Computed values

With r²SCAN, we obtain for Sc₄FePt (space group C2/c) an E_form of -0.46 eV/atom.

Calculations on Pd₂PtAl (space group Fmmm) with r²SCAN yield an E_form of -0.67 eV/atom.

Calculations on Ce₂Th₃O₉ (space group I4̄m2) with r²SCAN+U yield an E_form of -4.07 eV/atom.

Calculations on KIn₅Br₆ (space group C2/m) with r²SCAN+rVV10 yield an E_form of -0.88 eV/atom.

With r²SCAN, we obtain for ZnAl₂S₄ (space group Pm) an E_form of -1.14 eV/atom.

With r²SCAN, we obtain for Sr2Pt2In (space group Immm) an E_form of -0.88 eV/atom.

With r²SCAN, we obtain for blödite-type Na₂Cd(SO₄)₂·4H₂O an E_form of -1.43 eV/atom.

Calculations on Y2Ru3Zn (space group R-3m) with r²SCAN yield an E_form of -0.35 eV/atom.

With r²SCAN, we obtain for Fr₃IrF₆ (space group C2/m) an E_form of -2.44 eV/atom.

Calculations on ScTa₆C₃S₆ (space group C2/m) with r²SCAN yield an E_form of -1.21 eV/atom.

Calculations on YIrGa5 (space group P4/mmm) with r²SCAN yield an E_form of -0.60 eV/atom.

With r²SCAN, we obtain for Ra(HF₂)₂ (space group Fddd) an E_form of -2.74 eV/atom.

Calculations on orthorhombic URe₂ with r²SCAN yield an E_form of -0.03 eV/atom.

Calculations on CsCmGeS₄ (space group P2₁2₁2₁) with r²SCAN+rVV10 yield an E_form of -1.46 eV/atom.

With r²SCAN, we obtain for Na3Li5Cl8 (space group R-3m) an E_form of -2.06 eV/atom.

Calculations on MgGa12 (space group Im-3) with r²SCAN yield an E_form of 0.07 eV/atom.